DFT results

N in-diffusion at Mo(321) (stepped surface), N_ads → N_sub for the weakest-bound of 6 adatoms per cell (10.8 atoms nm⁻²), minimum-energy sites, subsurface site taken within the first 2.15 Å, coadsorbates staying on the surface
functional: r2SCAN+rVV10 + harmonic transition-state theory on rescaled rev-vdW-DF2 geometries and vibrations
remark: not checked against measurements; a whole plane shifted sideways, so it may depend on the slab's size
log₁₀(k/s⁻¹) at 200 °C: -10.0
log₁₀(k/s⁻¹) at 300 °C: -6.0
log₁₀(k/s⁻¹) at 400 °C: -3.1

GaN(0001) with every top Ga atom capped, three in four by OH and one in four by H₂O, reaction O-H* + Ti(NMe2)4 → O-Ti(NMe2)3* + HNMe2 (first ligand exchange), 1.05 nm² supercell
functional: ωB97M-V//r2SCAN+rVV10
remark: not checked against measurements; the polar slab has an unscreened field
E_ads of the unreacted molecule (negative = bound): -0.82 eV

trimolybdenum silicide [#223], self-supporting film (orientation (100), thickness 0.18 nm), 1 atomic layer, both faces Mo/Si-terminated, T = 300 K, current along the less conductive in-plane <100> axis
functional: r²SCAN
remark: not checked against measurements; partly reconstructed from the ideal cut; magnetic here, unlike the bulk, perhaps spuriously; functionals differ widely on its moments
ballistic Landauer conductance per unit width at μ − EF = -0.2 eV: 0.824 G₀/nm
ballistic Landauer conductance per unit width at μ − EF = -0.1 eV: 0.247 G₀/nm
ballistic Landauer conductance per unit width at μ − EF = +0.1 eV: 0.247 G₀/nm
ballistic Landauer conductance per unit width at μ − EF = +0.2 eV: 0.880 G₀/nm

the aqueous equilibrium [Hf(OH)2(H2O)6]²⁺ + C9H7NO ⇌ [Hf(C9H6NO)(OH)(H2O)5]²⁺ + 2 H2O, ligand, in any protonation state: 8-hydroxyquinolinate
functional: ωB97M-V/SMD//B3LYP-D4 with no outer waters
remark: not checked against measurements, and ωB97M-V/SMD's mean absolute error on binding constants is 9.3 log units
log K at 25 °C: 6.8
ΔG° of reaction at 25 °C: -39.0 kJ mol⁻¹

4H-SiC [P63mc], B on Si's site next to Ge on Si's site, 4H polytype, charge -1, on the Si site with 4 C at 1.89 to 1.90 Å
functional: r²SCAN
net Bader charge of one carbon atom located 1.1 Å from the centre of the defect: -2.30 e
average Bader charge of 2 C atoms 2.3 Å from the defect center: -2.62 e
average Bader charge of 2 C atoms 2.5 Å from the defect center: -2.48 e
average Bader charge of 4 Si atoms 2.6 Å from the defect center: 2.76 e
net Bader charge of one carbon atom located 3.1 Å from the centre of the defect: -2.63 e
net Bader charge of one carbon atom located 3.3 Å from the centre of the defect: -2.48 e

the gas-phase ligand exchange SnHCl + BH3 → SnH2 + BH2Cl
functional: collision-limit rate theory on ωB97M-V//ωB97X-D3(BJ)
remark: not checked against measurements; no saddle was found, and the real rate may be far lower; the pair may be trapped as a complex
log10 of the upper-bound bimolecular rate constant in cm³/(molecule·s) at 100 °C (high-pressure limit): -14.2
log10 of the upper-bound bimolecular rate constant in cm³/(molecule·s) at 200 °C (high-pressure limit): -13.1
log10 of the upper-bound bimolecular rate constant in cm³/(molecule·s) at 300 °C (high-pressure limit): -12.4
log10 of the upper-bound bimolecular rate constant in cm³/(molecule·s) at 400 °C (high-pressure limit): -11.9

am-Al₂O₃ with a surface OH concentration of 7.2 per nm², C atom (bonded to 2 H, N and C) of intact adsorbed EtNH2, θ = 0.90 nm⁻²
functional: r2SCAN ΔSCF on r2SCAN+rVV10 geometries
remark: one small patch, and a learned potential made the glass; the surface is metastable, as it has a lower form
C 1s core-level binding energy (CLBE, from the surface's pre-adsorption vacuum level, aligned to one measured peak): 291.71 eV

monoclinic hafnium(IV) oxide, Lu–F defect pair (Lu_{Hf}–F_{O}), charge +1, spin 1/2, on the O site with 3 Hf at a mean 2.08 Å, about C1 symmetry, nucleus: Hf with 7 O at 2.04 to 2.24 Å, 2.15 Å from the atom with the most spin
functional: r2SCAN on HSE06 geometries
remark: the isotropic part lacks core polarization
isotropic hyperfine coupling constant of ¹⁷⁷Hf: -15.4 MHz
axial part (A∥ − A_iso)/2 of the ¹⁷⁷Hf hyperfine tensor: -0.66 MHz